First-principles data

Task: estimate the r²SCAN result for ordered Ba0.5Sr0.5CuCrAs2 in C222, #21.
Answer: average distance from Sr to its 20 nearest neighbors 3.695 Å